Simulation summary

Si3GeSn2 (Imm2), -1.6% uniaxial strain along [001] by GFN1-xTB (tight binding) -> E_strained − E_unstrained 0.841 meV/atom, σ_uniaxial (tensile > 0) -0.801 GPa
orthorhombic ordered TiTa0.5Nb0.5B4 (Pmmm, #47), (100) in-plane biaxial strain of +3%, no out-of-plane cell relaxation by PET-OMat-S (machine-learned potential) -> E_strained − E_unstrained 30.49 meV/atom, direction-averaged in-plane stress σ_ip (positive for tension) 16.95 GPa
rhombohedral ordered Sn0.25Si0.75 (R3m, #160), +1.5% (0001) biaxial strain by GFN1-xTB (tight binding) -> E_strained − E_unstrained 4.571 meV/atom, direction-averaged in-plane stress σ_ip (positive for tension) 2.008 GPa
FeRu (P4/mmm), -0.5% uniaxial strain along [100] by SevenNet-l3i5 (machine-learned potential) -> E_strained − E_unstrained 0.196 meV/atom, σ_uniaxial (tensile > 0) -1.053 GPa
SrHfO3 (Pnma), +1.2% biaxial strain in the (001) plane by PBEsol -> E_strained − E_unstrained 3.297 meV/atom, direction-averaged in-plane stress σ_ip (positive for tension) 3.427 GPa
CuAu-ordered GaP0.5As0.5, -0.5% (001) biaxial strain by PET-OMAD-S (machine-learned potential) -> E_strained − E_unstrained 0.367 meV/atom, direction-averaged in-plane stress σ_ip (positive for tension) -0.553 GPa
zinc-blende SiGe (F-43m), +1.5% biaxial strain in the (001) plane, other dimensions held by GFN1-xTB (tight binding) -> E_strained − E_unstrained 5.324 meV/atom, direction-averaged in-plane stress σ_ip (positive for tension) 2.346 GPa
tetragonal Hf1 Nb1 O6 Pb2 (P4/mmm, #123), +0.75% (001) biaxial strain by PBEsol (remark: doubtful) -> E_strained − E_unstrained 1.712 meV/atom
BiSbTe2 (P3m1), -1.2% uniaxial strain along [1-100] by PBE+D3(BJ) -> E_strained − E_unstrained 0.642 meV/atom, σ_uniaxial (tensile > 0) -0.511 GPa
hexagonal ZnIn2S4 (P6_3mc, #186), uniaxial strain ∥ [1-100]: -1% by PBE+D3(BJ) -> E_strained − E_unstrained 0.555 meV/atom, σ_uniaxial (tensile > 0) -0.781 GPa
tetragonal ordered Hf0.75Zr0.25SiS (I4mm, #107), +1.6% (100) biaxial strain by r²SCAN (remark: doubtful) -> E_strained − E_unstrained 7.082 meV/atom
3C-SiC, +1% (001) biaxial strain by MS2 -> E_strained − E_unstrained 2.701 meV/atom, direction-averaged in-plane stress σ_ip (positive for tension) 4.422 GPa